1. RhCl2···SiH3Cl product complex formed by gas-phase abstraction from RhCl3 by SiH3, 2S+1 = 2: r²SCAN-D4//ωB97X-D3(BJ) (remark: not checked against measurements; a ground state's spin is unsure) enthalpy at 298 K relative to the separated reactants -309.7 kJ/mol
2. orthorhombic antipolar Hf$_{0.5}$Zr$_{0.5}$O$_2$ (space group No. 61, Pbca) containing magnesium on 3.12% of its cation sites and charge-balancing oxygen vacancies on 1.56% of its O sites, lattice-matched to the polar phase's (111) plane under 0% biaxial strain, own minimum-energy orientation, cation disorder from a single Zr$_{16}$Hf$_{15}$MgO$_{63}$ SQS: DFT-LDA (remark: not checked against measurements) shortest edge of the pseudocubic cell 4.980 Å, middle edge of the pseudocubic cell 5.026 Å, longest edge of the pseudocubic cell 5.195 Å
3. aqueous half-reaction [Au(C2O4)(H2O)2]⁺ + 2 e⁻ ⇌ [Au(C2O4)(H2O)]⁻ + H2O, ligand, in any protonation state: oxalate: ωB97M-V/SMD//B3LYP-D4 with no outer waters and a literature proton hydration energy (remark: this method missed its lab check; the method's mean absolute error on like measurements is 0.49 V) standard reduction potential vs SHE 1.54 V
4. adsorbed Cu2 cluster on fully passivated Si(100)-(2×1) with one Si–NH$_2$ and one Si–H bond per dimer and every NH$_2$ on the same side of the dimer row, non-reacted adsorption configuration: r²SCAN+rVV10 (remark: this method missed its lab check; may include a change of the surface itself; an atom lies within the surface; a much lower form may have been missed; rests on an intact structure that is metastable against reacting with the surface; the heaped form may be barely stable, or a saddle) energy of the heaped or upright form less the flat-lying form 1.34 eV
5. the gas-phase ligand exchange SiCl(CH3)3 + BH3 → SiHCl(CH3)2 + BH2CH3: transition-state theory with Eckart tunneling on r²SCAN-D4//ωB97X-D3(BJ) (remark: not checked against measurements) log10 of the rate constant in cm³ molecule⁻¹ s⁻¹ (100 °C, high-pressure limit) -19.2, log10 of the rate constant in cm³ molecule⁻¹ s⁻¹ (200 °C, high-pressure limit) -18.1, log10 of the rate constant in cm³ molecule⁻¹ s⁻¹ (300 °C, high-pressure limit) -17.3, log10 of the rate constant in cm³ molecule⁻¹ s⁻¹ (400 °C, high-pressure limit) -16.8
6. fluorinated rutile SnO$_2$(110) (4.7 terminal F/nm², 4.7 bridging F/nm²) after replacement of 4.7 O/nm² with 2 F each, surface unit cell of 1.29 nm²: rev-vdW-DF2//r²SCAN+rVV10 (remark: a rebuilt layer, which a real surface needn't reach; sensitive to the slab's thickness) shift of the vacuum level from the unmodified surface (against the potential deep in the slab) 0.66 eV
7. zinc-blende ZnSe [F-43m], interstitial Fe, with the pure elements as reservoirs: rev-vdW-DF2 with HSE06 band edges (remark: a lower state may be missing; not checked against measurements) formation energy with Fermi level in mid gap 2.52 eV, most stable charge with Fermi level in mid gap 1 e
8. 3C-SiC (space group F-43m) with 1.56% of the C atoms replaced by Ge (7.6×10²⁰ cm⁻³), neutral dopants on a regular lattice, r2SCAN cell of the dopant-free crystal, SOC off: HSE06 on r²SCAN geometries (remark: not checked against measurements) shift on doping of the lowest level into which the conduction band edge splits -0.106 eV, spectral weight of the lowest level into which the conduction band edge splits 33 %, shift on doping of the second-lowest level into which the conduction band edge splits 0.028 eV, spectral weight of the second-lowest level into which the conduction band edge splits 66 %
9. Al1 Ru1 [#221], germanium dopant on an aluminum site: GGA-PBEsol (remark: not checked against measurements) formation energy relative to that of Ge's most stable site (extreme Ru-rich limit, where a native defect costs no energy) 0.00 eV, formation energy relative to that of Ge's most stable site (extreme Al-rich limit, where a native defect costs no energy) 0.00 eV, formation energy relative to that of Ge's most stable site (chemical potentials midway between their two extremes) 0.00 eV
10. reaction cyclo[CH(SiH2)CHCHCHCH]* → cyclo[CH(SiH)CHCHCHCH]* + H* on Ni/Si-terminated NiSi(010) (axes b < a < c): rev-vdW-DF2 (remark: this method missed its lab check) activation barrier from the adsorbed reactant 0.29 eV
11. tetragonal GeO$_2$, titanium dopant on a germanium site, charge 0, atom: O with 2 Ge at 1.88 to 1.90 Å and 1 Ti at 1.93 Å, 1.9 Å from the defect: HSE06 ΔSCF on r²SCAN geometries (remark: such values missed their lab check) core-level O 1s binding-energy shift (relative to the perfect crystal) -0.31 eV
12. Mg/Sn co-substituted wurtzite AlN with cation-site fractions of 16.7% Mg and 16.7% Sn, unstressed, disorder represented by a single Al$_{32}$Mg$_8$Sn$_8$N$_{48}$ quasirandom cell: HSE06 hybrid DFT (remark: this method missed its lab check) computed band gap (counting any defect levels) 2.8 eV
13. Al(CH$_3$CH(CH$_2$)CH$_3$)3I* → Al(CH$_3$CH(CH$_2$)CH$_3$)2I* + CH$_3$CH(CH$_2$)CH$_3$* on the Al/Sc-terminated Al$_3$Sc(111) surface: rev-vdW-DF2 (remark: this method missed its lab check; an adsorbate has partly split) activation barrier from the adsorbed reactant 0.50 eV
14. Cu [#225], germanium on a copper site at a coherent twin boundary (CTB) on (111): r2SCAN meta-GGA (remark: this method missed its lab check) change in the fault energy per 1% of sites (estimated for a dilute random solution) -4.7 mJ/m²
15. Al1 Ni1 [#221], tin dopant on a nickel site: RPBE + defect scattering theory (remark: not checked against measurements; may not be converged with the cell's size) residual resistivity in the dilute limit 3.22 μΩ cm per at.%
16. N(CH$_3$)$_4$⁺-assisted Si–O cleavage by aqueous OH⁻ in the Si(OSiH$_3$)$_2$F-OSiH$_3$ model of SiO$_2$, extra explicit H2O: 3, etchant: 1 mol/L, preassociated, mechanism: associative: r²SCAN-D4/SMD//B3LYP-D4 (remark: this method missed its lab check; the change with temperature is unreliable) log10 of the Eyring rate per bond in s⁻¹ (80 °C, 1 mol/L of preassociated etchant) 5.3